First-principles data

We ran OFR2 on Si<sub>5</sub>CGe<sub>4</sub> [R3m, No. 160] (-3% strain along the [0001] axis, no transverse cell relaxation) and found that its average DOS within approximately ±0.2 eV of the Fermi level is 0.062 states/eV per atom. We ran r2SCAN+rVV10 on antiperovskite Mn<sub>4</sub>N [Pm-3m, No. 221] (+0.5% strain applied along the [001] axis) and found that its average DOS within approximately ±0.2 eV of the Fermi level is 0.854 states/eV per atom, its spin polarization ratio near the Fermi energy is -63.44 %, its max. atomic spin moment m<sub>s</sub> is 3.891 Bohr magnetons, its strain-induced change in total energy is 0.110 meV atom⁻¹ and its stress along the uniaxial loading direction (positive for tension) is 0.555 GPa. Experiment gives unstrained Mn4N (perovskite type, Pm-3m) an ordered moment of 0.9 μB (for Mn, Mn(f) site, antiparallel to Mn(e)). When InGaPSb [P3m1, No. 156] (ε<sub>biax</sub> = -1% in the (0001) plane) is calculated with MGGAC, the average DOS within approximately ±0.2 eV of the Fermi level is 0.061 states/eV per atom. When NbWMoC<sub>3</sub> [Cm, No. 8] is calculated with HSE06 hybrid DFT, the average DOS within approximately ±0.2 eV of the Fermi level is 0.413 states/eV per atom.